Computed values

compound & symmetry & system & method & remark & surface energy σ [J/m^2] \\
\hline
(100) Ta$_9$Nb$_2$ surface & C2/m & 7.7 Å slab & r²SCAN+SOC & - & 2.87 \\
(100) ordered In$_{0.6}$Al$_{0.4}$P$_{0.8}$As$_{0.2}$ surface & C2 & 4.5 Å slab & PET-OMAD-S (machine-learned potential) & - & 1.04 \\
(010) Zr$_2$VCN$_2$ surface & Imm2 & 9.0 Å slab & r2SCAN & doubtful: it includes the strain energy of another functional's geometry & 1.31 \\
(001) TiGeO$_4$ surface & P2$_1$/c & 7.4 Å slab & AM05 & doubtful: it includes the strain energy of another functional's geometry & 1.23 \\
(001) Ti$_2$VC$_2$ surface & C2/m & 16.6 Å slab & r2SCAN & - & 2.59 \\
(010) HfNiP surface & Pnma & 7.3 Å slab & rev-vdW-DF2 & doubtful: it includes the strain energy of another functional's geometry & 2.34 \\
(001) Ba$_2$Mg$_2$ScBi$_4$ surface & C2/m & 14.4 Å slab & LDA & doubtful: it includes the strain energy of another functional's geometry & 0.53 \\
(10$\bar{1}$0) Sc$_3$Ru$_2$IrAl$_3$ surface & P$\bar{6}$2m & 11.7 Å slab & PBEsol & - & 1.74 \\
(001) Pt$_2$Pd$_8$Sn surface & C2/m & 5.9 Å slab & r²SCAN+rVV10 & - & 2.37 \\
BaCuCrTe3 & P21/m & (010) surface, 4.2 Å film & optB88-vdW & doubtful: it includes the strain energy of another functional's geometry & 0.50 \\
(110) Hf$_4$C$_3$N surface & P4/mmm & 11.4 Å slab & rev-vdW-DF2 & doubtful: it includes the strain energy of another functional's geometry & 2.12 \\
(0001) Ag$_3$Sn surface & P6$_3$/mmc & 7.1 Å slab & PBEsol & - & 0.79 \\
(001) TiPt$_2$Zn$_2$ surface & C2/m & 8.8 Å slab & HSE06 & doubtful: it includes the strain energy of another functional's geometry & 1.37 \\
PtAu4Ag & Cmc21 & (010) surface, 14.8 Å film & PET-OMAD-S (machine-learned potential) & doubtful: the cells may differ in a second way, such as a distortion that only some of them made, so their differences needn't come from the stated change & 1.08 \\
(010) CaNi$_2$P$_4$ surface & Fddd & 9.2 Å slab & WC & doubtful: it includes the strain energy of another functional's geometry & 1.23 \\
(110) In$_5$S$_7$ surface & C2/m & 10.8 Å slab & PET-MAD-S 1.6 (machine-learned potential) & - & 0.41 \\
(001) CdZrF$_6$ surface & Fm$\bar{3}$m & 16.9 Å slab & HSE06 & - & 0.27 \\
(110) MgZrN$_2$ surface & I4$_1$/amd & 7.9 Å slab & r²SCAN+rVV10 & - & 3.05 \\
(100) Y$_2$HfGa$_2$ surface & P4/mbm & 18.2 Å slab & LDA & doubtful: it includes the strain energy of another functional's geometry & 1.76 \\
(101) ordered Hf$_{2.5}$Ti$_{0.5}$Rh$_2$ surface & P4/mmm & 9.6 Å slab & HSE06 & doubtful: it includes the strain energy of another functional's geometry & 2.32 \\
Pt3Pd2Zn4 & P-3m1 & (10-10) surface, 11.1 Å film & PET-OMat-S (machine-learned potential) & - & 1.37 \\
(110) MnFe$_2$PtNi$_2$ surface & P4mm & 5.6 Å slab & HSE06 & not the ground state; doubtful: it includes the strain energy of another functional's geometry & 1.80 \\
(100) SrCu$_3$Ge$_2$ surface & C2/m & 7.1 Å slab & BEEF-vdW & doubtful: it includes the strain energy of another functional's geometry & 0.95 \\
(001) LaAuS$_2$ surface & Pmma & 17.3 Å slab & HISS & doubtful: it includes the strain energy of another functional's geometry & 0.30 \\
SrLa2 & P-3m1 & (10-10) surface, 9.8 Å film & HSE06 & doubtful: it includes the strain energy of another functional's geometry & 0.64 \\
(110) Ti$_3$Co$_2$Cu surface & P4/mmm & 6.3 Å slab & r2SCAN & doubtful: it includes the strain energy of another functional's geometry & 2.02 \\
(10$\bar{1}$0) HfPdAs surface & P$\bar{6}$2m & 11.5 Å slab & PBEsol & - & 1.74 \\
CaNiGa2 & Cmcm & (110) surface, 11.2 Å film & vdW-DF & doubtful: it includes the strain energy of another functional's geometry & 1.09 \\
(10$\bar{1}$0) Zr$_3$Ir$_2$RhGa$_3$ surface & P$\bar{6}$2m & 18.6 Å slab & HSE06 & doubtful: it includes the strain energy of another functional's geometry & 2.26 \\
(10$\bar{1}$1) Mn$_3$Sb$_2$ surface & R$\bar{3}$m & 17.9 Å slab & PBEsol & doubtful & 0.93 \\
ScMn2Ga4 & I4/mmm & (101) surface, 11.9 Å film & r2SCAN & - & 1.07 \\
(311) L12 MnNi$_3$ surface & - & 5.3 Å slab & r2SCAN & - & 2.53 \\